Calculated properties

We ran LAK ΔSCF on r2SCAN geometries on a Ga atom (neighbours O at 1.82, 1.85 and 1.87 Å; H at 1.60 Å; nearest metal Zn at 2.88 Å; 1.6 Å from the defect) at an O vacancy holding two H (charge +2; as one H on metal and a hydroxyl; the missing O was bonded to 1 In and 2 Ga; nearest metals Ga at 1.7 Å, In at 2.2 Å, Ga at 2.5 Å, Zn at 3.0 Å and Ga at 3.5 Å) in low-density amorphous InGaZnO4 (5.53 g/cm³) (remark: not checked against measurements; a learned potential made the glass; without the cell's charged background, about 0.2 eV higher per unit of positive charge) and found that its EB(Ga 2p) − ⟨EB(Ga 2p, defect-free film)⟩ is 0.12 eV. We ran HSE06 ΔSCF on r2SCAN geometries on a Ga atom (with a share of the trapped electrons; neighbours O at 1.90, 1.90 and 1.93 Å; nearest metal Ga at 2.60 Å; 1.36 Å from the defect) at an O vacancy (charge 0; the missing O was bonded to 3 Ga; nearest metals Ga at 1.4 Å, Ga at 1.6 Å, Ga at 2.1 Å, Ga at 3.0 Å and Ga at 3.4 Å) in amorphous Ga2O3 (remark: not checked against measurements; a learned potential made the glass) and found that its EB(Ga 2p) − ⟨EB(Ga 2p, defect-free film)⟩ is -0.37 eV.